* TiMn4In (#216): PET-OMat-S (machine-learned potential) enthalpy of formation -0.09 eV per atom
* HgZn5Te6 (P3m1): r2SCAN enthalpy of formation -0.49 eV per atom